DFT results

TaVWSi₆ (Fmm2, No. 42), (110) slab, 7.9-Å-thick slab by rMS-RPBEl => density of states within about 0.2 eV of the Fermi level 0.463 states/eV per atom
HfCoNiGa (F-43m, No. 216), (110) slab, 6.3-Å-thick slab by DFT (r2SCAN) => density of states within about 0.2 eV of the Fermi level 0.402 states/eV per atom, spin polarisation near the Fermi level -3.23 %, largest spin moment on one atom 1.462 μB